First-principles data

MgCO3 (space group P321), -1% uniaxial strain along [0001] by PET-MAD-S 1.6 (machine-learned potential) → orientation-averaged phonon thermal conductivity at 300 K 9.045 W m-1 K-1, in-plane (⊥ c) lattice thermal conductivity at 300 K 9.659 W m-1 K-1, κ_L,c(300 K) 7.816 W m-1 K-1, isotopically pure lattice thermal conductivity κ_pure at 300 K, averaged over x, y and z 9.137 W m-1 K-1; vs observed: unstrained MgCO3 (magnesite, R-3c): thermal conductivity = 5.83 W/(m K) (polycrystal, 298 K, average over crystal orientations), thermal conductivity = 5.83 W/(m K) (polycrystal, 298 K)
InCuHgSiS4 (space group I-4) by r²SCAN+SOC → mean atomic volume 22 Å³/atom
Hf6CNO (space group P312) by PET-OMAD-S (machine-learned potential) (remark: without LO-TO splitting) → highest phonon wavenumber at q = 0 (without LO–TO splitting) 595 cm⁻¹
Nb2Cu (space group I4/mcm) by GGA-PBEsol → density of states within about 0.2 eV of the Fermi energy 0.878 states/eV per atom